DFT results

2H-MoTe$_2$ in P6$_3$/mmc, #194, Pd dopant on a Mo site (Pd$_\text{Mo}$); DD-RSH-CAM (remark: this charge state isn't settled); nearest-neighbour distance d$_{NN}$ of Pd (neighbour: Te), charge +2 2.67 angstrom; palladium displacement from the lattice site in the +2 charge state 0.30 angstrom; nearest-neighbour distance d$_{NN}$ of Pd (neighbour: Te), charge +1 2.67 angstrom; palladium displacement from the lattice site in the +1 charge state 0.28 angstrom; nearest-neighbour distance d$_{NN}$ of Pd (neighbour: Te), charge 0 2.68 angstrom; palladium displacement from the lattice site in the 0 charge state 0.02 angstrom